Simulation summary

Calculations on V2HO (space group R-3m, rhombohedral) with r2SCAN yield an atomic volume of 8 Å³/atom. With r2SCAN, we obtain for Ti2AlO (space group P63/mmc) a net magnetic moment μ of 0.0 μB per atom. Calculations on La2SbBr2 (space group P-3m1, trigonal) with r2SCAN+rVV10 yield a signed spin polarisation of the current (majority +, minority −) of 0.0 %, a root-mean-square band velocity at EF of 5.19 10⁵ m/s, a minimum plasma frequency over all directions of 0.71 eV, a resistivity–MFP product of 33.7 10⁻¹⁶ Ω m², a resistivity–mean free path product along the most favorable axis of 23.0 10⁻¹⁶ Ω m² and a resistivity times electron mean free path along the axis where the product is largest of 507.4 10⁻¹⁶ Ω m². Calculations on AcRu4P12 (space group Im-3, cubic) with r2SCAN yield a theoretical Eg of 0.0 eV. Calculations on Y3Si (space group Pnma, orthorhombic) with a learned potential, quasi-harmonic to first order, on a structure that the potential relaxed and DFT didn't yield a coefficient of linear thermal expansion parallel to c at 300 K (machine learning force field) of 10.2 ppm/°C. Calculations on BrCl (space group Cmcm, orthorhombic) with rev-vdW-DF2 yield an atomic volume of 29 Å³/atom. Calculations on Pb2(BO3)(IO3) (space group P3, trigonal) with r2SCAN+rVV10 yield an atomic volume of 18 Å³/atom. With a symmetry test for piezoelectricity, we obtain for HoCuS2 (space group Pnma, orthorhombic) a highest thin-film figure of merit for energy harvesting (e31,f²/ε) of 0.0 GPa, a hydrostatic piezoelectric strain constant of 0.0 pC/N, a largest shear piezoelectric strain constant of 0.0 pC/N and a max. thickness-shear k² of 0.0 %.